EAM (force field) predicts that the Fe2PtPdNi2 (110) surface in P4/mmm, tetragonal (film 5.6 angstroms in thickness) has an E_surf of 2.02 J/m².

LDA predicts that a (010)-oriented surface of brookite (TiO2) (film 13.8 angstroms in thickness) (remark: doubtful: it includes the strain energy of another functional's geometry) has an E_surf of 1.21 J/m². Experiment gives TiO2 (brookite, Pbca) a mean surface energy of 1 J/m² (calorimetry).

SevenNet-0 (machine-learned potential) predicts that the Mn4GeS8 (001) surface in F-43m, cubic (film 13.9 angstroms in thickness) has an E_surf of 0.15 J/m².

r2SCAN predicts that the Pt4CuAl3 (100) surface in Fmmm, orthorhombic (film 4.0 angstroms in thickness) has an E_surf of 1.79 J/m².

HSEsol predicts that the Ga2MnWO8 (010) surface in Cmmm, orthorhombic (film 10.0 angstroms in thickness) (remark: doubtful: it includes the strain energy of another functional's geometry) has an E_surf of 0.33 J/m².

HSEsol+SOC predicts that the BaRuP (100) surface in P4/nmm, tetragonal (film 4.0 angstroms in thickness) (remark: doubtful: it includes the strain energy of another functional's geometry) has an E_surf of 1.14 J/m².

r2SCAN gives the (110) surface of Ti2WRu in P4/mmm (8.7 Å film) an E_surf of 2.81 J/m².

r2SCAN gives the BaVNiAs2 (100) surface in I-4m2, tetragonal (film 4.0 angstroms in thickness) an E_surf of 0.96 J/m².

optB88-vdW gives the (100) surface of ScTi2PtN in I4/mcm (11.4 Å film) (remark: doubtful: it includes the strain energy of another functional's geometry) an E_surf of 2.18 J/m².

N12 gives the YCuBi2 (100) surface in P4/nmm, tetragonal (film 6.7 angstroms in thickness) (remark: doubtful: it includes the strain energy of another functional's geometry) an E_surf of 0.79 J/m².

rMS-RPBEl gives the SrCa2Al (110) surface in P4mm, tetragonal (film 5.4 angstroms in thickness) (remark: doubtful: it includes the strain energy of another functional's geometry) an E_surf of 0.45 J/m².

EAM (force field) gives the TiWMoAl (110) surface in F-43m, cubic (film 4.4 angstroms in thickness) an E_surf of 1.59 J/m².

HSE06 predicts that the LaBi2Sb2 (001) surface in Cmcm, orthorhombic (film 9.5 angstroms in thickness) (remark: doubtful: it includes the strain energy of another functional's geometry) has an E_surf of 0.28 J/m².

HSE03+SOC gives the CsRbIn2O2 (010) surface in Cm, monoclinic (film 7.1 angstroms in thickness) (remark: doubtful: it includes the strain energy of another functional's geometry) an E_surf of 0.18 J/m².

r²SCAN+D4 gives the La5GaSe4 (100) surface in I4/m, tetragonal (film 19.2 angstroms in thickness) (remark: doubtful: it includes the strain energy of another functional's geometry) an E_surf of 0.98 J/m².

MACE-MPA-0 (machine-learned potential) predicts that the Sr2AlO4 (001) surface in I4/mmm, tetragonal (film 12.4 angstroms in thickness) has an E_surf of 0.63 J/m².